amorphous InGaZnO4 with 6.9 OH groups/nm², surface Ga atom (bonded to 5 O; 2.7 Å below the adsorbate-free surface's top heavy atom) beside intact adsorbed AlCl3, coverage 0.86 per nm² by r2SCAN ΔSCF on r2SCAN+rVV10 geometries (remark: its lab check passed, but had no case like this; one small patch, and a learned potential made the glass; the surface is metastable, as it has a lower form; a bond of the surface opens) → core-level Ga 2p3/2 binding-energy shift (relative to the substrate's own line) 0.56 eV, initial-state part of the Ga 2p3/2 shift (relative to the substrate's own line) 0.24 eV, final-state (screening) part of the Ga 2p3/2 shift (relative to the substrate's own line) 0.32 eV